## monoclinic ZnCu5Au4 (space group No. 12), (110) slab, film thickness 11.2 Å
HSEsol results
calculated band gap: 0.00 eV

## orthorhombic Zn2BaSb2 (space group No. 62), (010) slab, film thickness 9.0 Å
DFT (LDA) results
calculated band gap: 0.84 eV

## Mn3Sn (space group P63/mmc), (10-10) surface, 4.6 Å film
DFT-HSE06 results
calculated band gap: 0.00 eV

## zincblende magnesium monosulfide
DFT-r2SCAN results
calculated widest gap in the density of states around EF: 4.141 eV
calculated energy gap between occupied and unoccupied states: 4.141 eV